Calculated properties

We ran r²SCAN+rVV10 on R3m GeTe(11-20) on P21/c As2Se3(010) and found that its work of separation (WoS) is 0.37 J/m², its d_min (film–substrate) is 3.26 Å and its potential step due to the interface dipole is 0.22 eV.

We ran r²SCAN+rVV10 on rhombohedral RbSmS2(10-14) covered by rhombohedral RbHoS2(10-14) and found that its work of separation (WoS) is 1.04 J/m², its d_min (film–substrate) is 2.75 Å and its potential step due to the interface dipole is 0.07 eV.

We ran r²SCAN+rVV10 on Cmcm YGe3(010) on Cmcm BaPd(010) and found that its work of separation (WoS) is 1.63 J/m², its d_min (film–substrate) is 2.43 Å and its ΔΦ (YGe3 relative to BaPd) is 2.60 eV.

We ran r²SCAN with HSE06 band edges on a film of PdZr on amorphous ZrO2 (remark: a learned potential made the glass; doubtful) and found that its p-SBH is 4.096 eV.

We ran r²SCAN with hybrid band edges on amorphous La0.6B0.4O1.5 on 1L-WS2 (remark: a learned potential made the glass; this method failed its lab check) and found that its electron injection barrier is 3.421 eV and its hole injection barrier is 0.895 eV.

We ran r²SCAN+rVV10 on cubic VN(100) covered by orthorhombic SrHfO3(010) (remark: this method missed its lab check) and found that its out-of-plane static dielectric constant of the film material (bulk value) is 29.0 and its ion-clamped dielectric constant of the film's bulk crystal perpendicular to the film plane is 4.09.

We ran r²SCAN+rVV10 on monoclinic Lu2SiO5(11-1) covered by tetragonal Pt2Si(100) (remark: this method failed a lab check: work of separation) and found that its work of separation (WoS) is 1.14 J/m².

When R-3m Sr3P2O8(01-12) on Fm-3m PbSe(110) is calculated with r²SCAN+rVV10, the work of separation (WoS) is 0.47 J/m², the d_min (film–substrate) is 2.70 Å and the potential step due to the interface dipole is -1.02 eV.

We ran r²SCAN+rVV10 with HSE06 band edges on Fd-3m YRh2(110) on F-43m TiCoSb(110) (remark: this method failed a lab check: a barrier's change between two metals on one substrate) and found that its n-SBH is 0.72 eV and its p-SBH is 0.68 eV.

We ran r²SCAN+rVV10 on Fm-3m ZrN(100) on Fm-3m Pd(111) and found that its work of separation (WoS) is 3.32 J/m², its d_min (film–substrate) is 2.64 Å and its ΔΦ (ZrN relative to Pd) is -3.09 eV.

We ran r²SCAN+rVV10 on P63/mmc LiNbO2(0001) on C2/c Ta2O5(100) and found that its work of separation (WoS) is 1.20 J/m², its d_min (film–substrate) is 1.91 Å and its potential step due to the interface dipole is -2.83 eV.

We ran r²SCAN+rVV10 with HSE06 band edges on the tetragonal AlGaAs2(100) [zincblende (110)]/B1 MgO(100) heterointerface and found that its E_v(AlGaAs2) - E_v(MgO) is 3.20 eV and its E_c(AlGaAs2) - E_c(MgO) is -1.74 eV.

We ran r²SCAN+rVV10 on rhombohedral Al6Ge5(11-20) covered by orthorhombic HfSi(001) and found that its d_min (film–substrate) is 2.49 Å and its potential step due to the interface dipole is -0.56 eV.

We ran DFT-r2SCAN on the Ag–Ga2AsSb(001) interface and found that its interfacial energy γ is 0.64 J/m².

We ran r²SCAN+rVV10 with HSE06 band edges on the monoclinic Y2MoO6(100)/monoclinic YTaO4(001) heterointerface and found that its E_v(Y2MoO6) - E_v(YTaO4) is 0.68 eV and its E_c(Y2MoO6) - E_c(YTaO4) is -1.62 eV.

When tetragonal SrHCl(001) covered by hexagonal Ti2AlC(0001) is calculated with r²SCAN+rVV10, the d_min (film–substrate) is 2.53 Å and the potential step due to the interface dipole is 2.16 eV.

We ran DFT-r2SCAN on a film of largely disordered HfOs on amorphous Al2O3 (remark: a learned potential made the glass; this method failed its lab check) and found that its effective work function (EWF) is 3.928 eV.

We ran r²SCAN+rVV10 on body-centered cubic W(100) covered by orthorhombic AlGaN2(010) (remark: an idealized interface; this method failed its lab check) and found that its reciprocal of the relaxed-ion interface capacitance per unit area is -0.5 m²/F and its interface contribution to EOT (relaxed ions) is -0.2 Å.

We ran r²SCAN+rVV10 with HSE06 band edges on I-42d CdGeAs2(100) on I-42d MgGeAs2(100), fit 2 (remark: not checked against measurements) and found that its E_v(CdGeAs2) - E_v(MgGeAs2) is 0.41 eV and its E_c(CdGeAs2) - E_c(MgGeAs2) is -0.65 eV.

We ran r²SCAN+rVV10 with HSE06 band edges on 1L-MoTe2 in contact with VSe2 (remark: this method failed a lab check: a barrier's change between two contacts, against spectra) and found that its n-SBH is 1.187 eV and its p-SBH is 0.189 eV.

We ran r²SCAN+rVV10 with HSE06 band edges on orthorhombic CuTe(001)/α-GaGeTe(0001) (remark: this method failed a lab check: a barrier's change between two metals on one substrate) and found that its n-SBH is 0.91 eV and its p-SBH is -0.10 eV.

We ran r²SCAN with HSE06 band edges on crystalline NbPt on amorphous HfO2 (remark: a learned potential made the glass; doubtful) and found that its p-SBH is 3.728 eV.

We ran r²SCAN+rVV10 on 2L-SnF4 and found that its reversible work of separation per unit interface area is 0.519 J/m², its shear-mode force constant per unit area is 59.6 GPa/nm and its vertical separation Δz from the lower layer's top atom to the upper layer's bottom atom is 0.051 Å.

We ran r²SCAN+rVV10 with HSE06 band edges on Fm-3m Pt(100) on Pmc21 AlGaN2(010) [wurtzite (10-10)] (remark: this method failed a lab check: a barrier's change between two metals on one substrate) and found that its n-SBH is 2.65 eV and its p-SBH is 1.74 eV.

We ran r²SCAN+rVV10 on P42/mnm MoO2(001) on Fm-3m CaTe(100) and found that its d_min (film–substrate) is 2.20 Å and its potential step due to the interface dipole is 0.44 eV.

When R3c LiNbO3(11-20) on P3121 Te(10-10) is calculated with r²SCAN+rVV10 with HSE06 band edges, the E_v(LiNbO3) - E_v(Te) is -3.74 eV and the E_c(LiNbO3) - E_c(Te) is 0.88 eV.

We ran r²SCAN+rVV10 with HSE06 band edges on Pm-3m NdHg(100) on I41/amd ThCl4(001) (remark: this method failed a lab check: a barrier's change between two metals on one substrate; 4f levels left out) and found that its n-SBH is 0.42 eV and its p-SBH is 4.66 eV.

When amorphous Ga2Ti2O7 on GaN is calculated with DFT-r2SCAN (remark: a learned potential made the glass), the ρ (insulator) is 3.992 g/cm^3 and the optical dielectric constant of the insulator is 3.950.

We ran r²SCAN+rVV10 with HSE06 band edges on the hexagonal WSe2(0001)/triclinic Ca2V2O7(001) heterointerface and found that its E_v(WSe2) - E_v(Ca2V2O7) is 2.68 eV and its E_c(WSe2) - E_c(Ca2V2O7) is -0.41 eV.

When Ir(001) on top of Ti-terminated PbTiO3(100) is calculated with r²SCAN+rVV10, the interfacial separation is 1.71 Å.

We ran r²SCAN with HSE06 band edges on Zr on BAs(110) (remark: this method failed a lab check: a barrier's change between two contacts on one III–V crystal; this method failed a lab check: a barrier's change between two nitrides or other such compounds on Si or Ge) and found that its n-SBH is 1.06 eV and its p-SBH is 0.70 eV.

When cubic Ag2MoO4(111) covered by orthorhombic TiSi(001) is calculated with r²SCAN+rVV10, the d_min (film–substrate) is 1.91 Å and the potential step due to the interface dipole is -0.56 eV.